We ran PET-OMat-S (machine-learned potential) on Ga2Ti4S (space group C2/m) and found that its formation enthalpy is -0.69 eV/atom.